a collision-limit estimate on ωB97M-V//PBE0-D3(BJ) run on gas-phase reaction Zr(nPr)4 → Zr(nPr)3 + nPr (remark: not checked against measurements) finished: log10 of the upper-bound first-order rate constant (s⁻¹) in the high-pressure limit at 200 °C = -12.7, log10 of the upper-bound first-order rate constant (s⁻¹) in the high-pressure limit at 300 °C = -6.9, log10 of the upper-bound first-order rate constant (s⁻¹) in the high-pressure limit at 400 °C = -2.9
HISS run on V_O with added Cl near the a-HfO2/a-In2O3 interface, depth in a-HfO2 = 2.0 Å, relative to interface 1 (remark: one site in one model; a lower structure may be missing; not checked against measurements) finished: E_b(Cl) at constant q = +2 (vs. free Cl atom, E_b > 0 means bound) = 0.57 eV, energy gain on capture of a free Cl atom (positive if bound), Fermi level at the a-In2O3 conduction band minimum = 2.11 eV
HISS run on monoclinic ZrO2 [P21/c], Hg on Zr's site, net spin 1 μB at charge +1 and 0 μB at charge 0, in a metastable form at charge +1 finished: mass-weighted displacement ΔQ between charge states +1 and 0 = 2.56 amu^½ Å, largest atom displacement on changing charge state, +1/0 = 0.17 angstrom
transition-state theory on rev-vdW-DF2//r2SCAN+rVV10 run on bare W(110), reaction Ru(tmm)(CO)3 → Ru(tmm)(CO)2* + CO* (Ru(tmm)(CO)3 = tricarbonyl(trimethylenemethane)ruthenium), 1.13 nm² cell, gas at 10 Pa (remark: this method missed its lab check on sticking probabilities; the adsorbed molecule has a nearly broken bond; the product can fall back, so it assumes a further step that takes 1 s; with estimated vibrations) finished: log10 of the net rate per site in s⁻¹ at 150 °C, ignoring competing reactions = 2.4, log10 of the net rate per site in s⁻¹ at 250 °C, ignoring competing reactions = 2.0, log10 of the net rate per site in s⁻¹ at 350 °C, ignoring competing reactions = 1.6, log10 of the net rate per site in s⁻¹ at 450 °C, ignoring competing reactions = 1.4
RPBE run on Al adatom on Al-terminated L10 TiAl(111), ideal surface with the energetically preferred termination (remark: the same calculation in r2SCAN missed its lab check on pure metals' adatoms; uses lower magnetic states in which it wasn't relaxed; this ideal face wouldn't be stable in equilibrium) finished: hopping barrier along [1-10] = 0.93 eV, migration energy E_m for motion across [1-10] = 1.04 eV
RPBE run on diffusion of the W vacancy along the (211) twin boundary in C11b WSi2 (remark: not checked against measurements; may depend on the cell's width) finished: ΔE_seg (reference: same defect in bulk WSi2, negative = segregation favored) = -0.42 eV
scalar-relativistic Hartree-Fock run on pair of neutral Ba and Os atoms in vacuum, lowest electronic state found, relative to the separated-atom limit (remark: not checked against measurements) finished: two-body interaction energy at 0.4 Å separation = 8886.5 eV, two-body interaction energy at 0.45 Å separation = 6183.1 eV, two-body interaction energy at 0.5 Å separation = 4459.7 eV, two-body interaction energy at 0.6 Å separation = 2476.1 eV, two-body interaction energy at 0.7 Å separation = 1431.6 eV, two-body interaction energy at 0.8 Å separation = 856.8 eV
RPBE-D3//r2SCAN+rVV10 run on BCl3 adsorbate on a bare germanium (100) substrate, p(2×2) buckled-dimer surface, coverage 0.78 per nm², reacted: split into BCl2 (on Ge) and Cl (on Ge), 1 B-Cl bond opened (remark: the same calculation in r2SCAN+rVV10 missed its lab check; other products may be lower) finished: ΔE_ads, reactive, from the gas phase (exothermic < 0) = -1.15 eV